Computed values

| crystal | system | theory | remark | enthalpy of mixing from the two-dimensional end members BiSbSe2Te and BiSbS2Te of the same structure type [meV atom⁻¹] |
|---|---|---|---|---|
| Bi4Sb4Se7STe4 | 2D sheet | WC | doubtful: it includes the strain energy of another functional's geometry | 0.588 |